Calculated properties

* LaPdMnGe2 (space group I-4m2), (100) surface, 4.2 Å film: HSE06 DOS near EF (about ±0.2 eV) 0.326 states/eV per atom, spin polarization P close to the Fermi level 56.86 %, maximum atom-resolved spin moment 4.213 μB
* PdPtFe₂ (space group #123), (1 1 0) facet, 7.6 Å thick film: HSE06 (remark: doubtful: the run may have ended in a false, metastable or unconverged electronic or spin state) DOS near EF (about ±0.2 eV) 0.288 states/eV per atom, spin polarization P close to the Fermi level -30.08 %, maximum atom-resolved spin moment 3.537 μB
* V2CS2 (space group P-3m1): rVV10 DOS near EF (about ±0.2 eV) 0.346 states/eV per atom, arithmetic mean of the Voigt and Reuss shear moduli 48.29 GPa, VRH Young's modulus 119.6 GPa, c11 271.1 GPa, c12 56.51 GPa, c13 23.21 GPa
* Pb₃Yb (space group #221): BLYP DOS near EF (about ±0.2 eV) 0.341 states/eV per atom
* Mg₃CaSr₂, (110) film, slab thickness of about 9 Å, indexed in the ordered cell, Ca atoms nearest the surface replaced with Y: HSE06 DOS near EF (about ±0.2 eV) 0.951 states/eV per atom
* HfTiCrN₃ (space group #156): OFR2 (remark: not the ground state) DOS near EF (about ±0.2 eV) 0.353 states/eV per atom, spin polarization P close to the Fermi level -4.90 %, maximum atom-resolved spin moment 2.161 μB
* VSe₂ (space group #187), sheet, thickness of 3 layers: LDA DOS near EF (about ±0.2 eV) 0.672 states/eV per atom, spin polarization P close to the Fermi level -16.45 %, maximum atom-resolved spin moment 0.718 μB
* Ag₅Pt₇ (space group #12), (0 0 1) facet, 6.9 Å thick film: PBEsol DOS near EF (about ±0.2 eV) 0.773 states/eV per atom
* Sc₂As (space group #129), (0 0 1) facet, 14.8 Å thick film: HISS+SOC DOS near EF (about ±0.2 eV) 0.739 states/eV per atom
* Eu₂PBr (space group #166), (112̄0) facet, 8.4 Å thick film: PBEsol (remark: doubtful) DOS near EF (about ±0.2 eV) 2.067 states/eV per atom
* Al₂Cu₂Ni, (0001) film, slab thickness of about 10 Å, indexed in the ordered cell, Al atoms nearest the surface replaced with Mn: WC DOS near EF (about ±0.2 eV) 0.951 states/eV per atom, spin polarization P close to the Fermi level -27.38 %, maximum atom-resolved spin moment 3.470 μB
* CuPt₂ (space group #63), (0 0 1) facet, 3.9 Å thick film: PBEsol DOS near EF (about ±0.2 eV) 1.291 states/eV per atom
* Ag₂ScY₃ (space group #123), (1 0 1) facet, 10.2 Å thick film: PBEsol DOS near EF (about ±0.2 eV) 1.201 states/eV per atom
* ZrReSe4 (space group C2/m), sheet, 2 layers: r2SCAN (remark: doubtful: the cells may differ in a second way, such as a distortion that only some of them made, so their differences needn't come from the stated change) DOS near EF (about ±0.2 eV) 0.354 states/eV per atom
* Sc₂PBi (space group #160), (112̄0) facet, 3.7 Å thick film: PBEsol DOS near EF (about ±0.2 eV) 0.115 states/eV per atom
* Zn₂AgPd₈ (space group #71), (0 0 1) facet, 11.9 Å thick film: r2SCAN+SOC DOS near EF (about ±0.2 eV) 0.867 states/eV per atom